We ran rev-vdW-DF2 on adsorbed I atom on W(110) and found that its minimum adsorbate–surface I–W distance is 2.83 angstrom.